1. SrCaP2 (P-62m), As on P's site, site 2e at 0 0 0.19, in the growth that favours it most: r2SCAN+rVV10 with HSE06 band edges formation energy (E_F = E_g/2) 0.14 eV
2. Be2Ge2AsP3 (C2, #5), Be vacancy (Va_{Be}) diffusion, ion charge: 2, path: the easiest that leads in all three directions: r2SCAN on a learned potential's paths energy barrier for 3D migration 2.29 eV
3. ordered Mg0.5Cd0.5O (R-3m, #166), point defect Mn_{Mg}: HSE06 (+/2+) charge transition level above the VBM 1.51 eV, (+/2+) charge transition level below the CBM 1.42 eV, (0/+) charge transition level above the VBM 2.12 eV, (0/+) charge transition level below the CBM 0.81 eV
4. SnxHf1−xSe2 (x = 0.111) (P-3m1, #164), random alloy: HSE06 calculated E_g (with SOC) 0.81 eV
5. dicobalt boride (I4/mcm, #140), dilute As solute: r2SCAN (remark: it replaces B; with a chemical potential of -0.57 eV for the replaced atom) solution enthalpy referenced to the pure solute element 1.90 eV
6. zinc molybdate(010) slab (P-1, #2), top layer O, then 2 O and Mo, from the bulk band edges: HSE06 ionization energy 9.70 eV
7. double perovskite Sr2NdTaO6, point defect Ti_{Ta}: r2SCAN with HSE06 band edges (remark: further charges may be stable; 4f levels left out) (0/+) charge transition level above the VBM 1.16 eV, (0/+) charge transition level below the CBM 4.11 eV, (-/0) charge transition level above the VBM 1.19 eV, (-/0) charge transition level below the CBM 4.08 eV, (2-/-) charge transition level above the VBM 5.08 eV, (2-/-) charge transition level below the CBM 0.19 eV
8. manganese tetraboride(011) slab (Immm, #71), top layer B, then B and, on the other side, top layer B, then Mn: r2SCAN mean surface energy γ 2.85 J/m², average tensile surface stress (τ_11 + τ_22)/2 3.6 N/m
9. lutetium oxybromide (P4/nmm, #129): HSE06 calculated monolayer band gap 5.82 eV
10. Bi6ZnO7(PO4)2 (C2, #5), point defect O_{i}: r2SCAN with HSE06 band edges (2-/0) charge transition level above the VBM 1.42 eV, (2-/0) charge transition level below the CBM 2.63 eV
11. PtSbS(100) slab (P2_13, #198), top layer SbS, then Pt: r2SCAN average surface stress (f_xx + f_yy)/2 (positive in tension) 3.3 N/m
12. La3Ni13B2 (P6/mmm, #191), dilute Ti solute: r2SCAN (remark: it replaces La; with a chemical potential of -1.03 eV for the replaced atom) solution enthalpy referenced to the pure solute element -0.54 eV